Simulation summary

## bare Si(100), with buckled dimers (p(2×2)), surface Si atom (bonded to H and 3 Si, and to Al of the adsorbate; 0.6 Å below the adsorbate-free surface's top heavy atom) beside reacted AlHMe2 (split into CH4Al (on Si) and CH3 (on Si)), coverage 0.85 per nm²
r2SCAN+rVV10 results
remark: other products may be lower
d_Si-H: 1.58 Å
minimum Si–Si bond length: 2.32 Å
longest Si–Si bond: 2.41 Å
d(Si–Al_ads): 2.69 Å

## (101) surface of α-cristobalite SiO2 with a single-silanol density of 4.9 nm⁻², Si atom (in C2H7Si; bonded to H and 2 C, and to O of the surface) of the adsorbed product of the step O-SiMe2(NMe2)* → O-SiHMe2* + MeN=CH2 (earlier: SiMe2(NMe2)2 binds at O-H and loses NMe2 as HNMe2), areal coverage of 0.61 per square nanometer
r2SCAN+rVV10 results
remark: the product may have lower forms
d_Si-H: 1.49 Å
minimum Si–C bond length: 1.85 Å
largest bond length d(Si–C): 1.87 Å
Si–O bond length to the surface: 1.64 Å
vertical offset Δz from the highest non-H atom of the pre-adsorption surface: 1.6 Å

## pristine Ru(0001), Si atom (in H3NSi3; bonded to H and N, and to 3 Ru of the surface) of reacted trisilylamine (split into H6NSi3 (on Ru) and 3 × H (on Ru)), areal coverage of 0.99 per square nanometer
r2SCAN+rVV10 results
remark: other products may be lower
d_Si-H: 1.49 Å
d_Si-N: 1.82 Å
smallest r(Si–Ru) to a substrate atom: 2.36 Å
distance from Si to the farthest surface Ru atom bonded to it: 2.65 Å
vertical offset Δz from the highest non-H atom of the pre-adsorption surface: 1.9 Å

## amorphous Al2O3 with 7.2 OH per nm², Si atom (bonded to H and 3 Cl, and to O of the surface) of intact adsorbed SiHCl3, coverage 0.90 per nm²
r2SCAN+rVV10 results
remark: one small patch, and a learned potential made the glass; the surface is metastable, as it has a lower form; at best metastable, as a reacted form is lower; a bond of the surface opens
d_Si-H: 1.47 Å
minimum Si–Cl bond length: 2.06 Å
largest bond length d(Si–Cl): 2.28 Å
Si–O bond length to the surface: 1.85 Å
vertical offset Δz from the highest non-H atom of the pre-adsorption surface: 0.2 Å